At the PET-MAD-S 1.6 (machine-learned potential) level, Au2 Ga1 Mg2 (Immm, no. 71) (+3% (010) biaxial strain, out-of-plane dimension fixed) shows an energy relative to the unstrained cell of 16.27 meV/atom and a mean in-plane stress, positive in tension of 4.341 GPa.
At the OFR2 level, Co5 Fe7 Ni1 Pt1 (P4mm, no. 99) (under an applied pressure of 10 GPa) shows a net magnetic moment of 2.12 μB/atom.
According to DFT-LDA, thiourea (CH4N2S) (Pnma, no. 62) has a lowest optical phonon at the zone centre (negative if imaginary) of -53.31 cm⁻¹.
At the HSE06 hybrid DFT level, VW3O8 (Immm) (-3.6% uniaxial strain along [001]) shows a calculated band gap of 0.00 eV.
According to rSCAN, Cu1 Ti3 (Pm-3m, no. 221) has a density of states within about 0.2 eV of the Fermi level of 1.569 states/eV per atom and a mean Fermi velocity of 1.671 10⁵ m/s.
At the HSE06 hybrid DFT level, NiPt3O8 (P-3m1) (+2.25% biaxial strain in the (0001) plane, other dimensions held) shows a calculated smallest direct gap of 2.022 eV.
According to SevenNet-0 (machine-learned potential), ordered AlP0.5Sb0.5 (Ama2, no. 40) has a formation energy of -0.36 eV/atom.
At the MACE-MPA-0 (machine-learned potential) level, GaAlN2 (Cm) (+0.75% biaxial strain in the (100) plane) shows an energy relative to the unstrained cell of 1.584 meV/atom and a mean in-plane stress, positive in tension of 2.991 GPa.
According to TASK, Au1 Br4 Cl2 Cs2 Cu1 (I4/mmm, no. 139) (-3% strain applied along the [100] axis) has a mean electron effective mass of 0.34 m_e.
According to DFT-LDA, Hf3 S7 Se1 Sn1 (P3m1, no. 156) has a volume of 21.3 Å³/atom.
According to HSE06 hybrid DFT, Ga1 In2 N3 (Imm2, no. 44) has a calculated smallest direct gap of 1.042 eV and a median energy of the optical transitions of 6.450 eV.
According to HSE06 hybrid DFT, NaSrHfNbO6 (P4/nmm) has an energy relative to the F-43m order of 23.50 meV/atom.